Calculated properties

self-trapped holes (a peroxide at charge +2) in amorphous In-Zn oxide (In:Zn = 5:1), Fermi level at the conduction band minimum, against the perfect film by HSE06 (remark: a learned potential made the glass; not checked against measurements, and a related check on crystals missed) → std. dev. across sites of the q = +2 formation energy at the top of the valence band 0.53 eV
self-trapped holes (a peroxide at charge +2) in amorphous Ga-Zn oxide (Ga:Zn = 5:1), relative to the perfect film, EF at the CBM by HSE06 (relaxed in HSE06) (remark: a learned potential made the glass; not checked against measurements, and a related check on crystals missed) → std. dev. across sites of the q = +2 formation energy at the top of the valence band 0.23 eV, std. dev. across sites of the q = +1 formation energy at the top of the valence band 0.29 eV